| crystal | case | method | remark | result |
|---|---|---|---|---|
| substitutional P on Ge or Si sites at the Si0.5Ge0.5/Si(111) interface | 1.95×10¹⁴ per cm² | r²SCAN | the alloy is an ordered stand-in | segregation energy (from the interior of Si) 0.00 eV; segregation energy (from the interior of Si0.5Ge0.5) -0.12 eV; partition energy (inside Si0.5Ge0.5 less inside Si) 0.12 eV |
| cubic Cu3Au (110)/orthorhombic CaNb2O4 (010) | - | r²SCAN+rVV10 | - | shortest distance across 2.87 Å; interface dipole 2.24 eV |
| hexagonal Pr (0001)/orthorhombic Sc2S3 (001) | - | r²SCAN+rVV10 | this method failed a lab check: work of separation | work of separation 2.08 J/m² |
| t-ZrO2 (101)/monoclinic AlNbO4 (001) | - | r²SCAN+rVV10 | - | work of separation 1.71 J/m²; shortest distance across 2.02 Å; interface dipole -0.14 eV |